Simulation summary

| Formula | Symmetry | System | Theory | Result |
|---|---|---|---|---|
| SrZn | R-3m | - | r2SCAN+D3(BJ) | volume 33.5 Å³/atom |
| CsLiGeF₆ | P312 | (0001) biaxial strain, ε = -3% | BEEF-vdW | theoretical lowest direct band-gap energy E_dir 5.872 eV |
| Ca6Se3S2 | C2/m | - | MACE-MPA-0 (machine-learned potential) | volume 27.2 Å³/atom |
| SrAl₂C₂ | P3̄m1 | (0001) biaxial strain, ε = +1.6% | WC | energy relative to the unstrained structure 6.414 meV per atom; mean in-plane stress σ_∥ (positive = tensile) 4.377 GPa |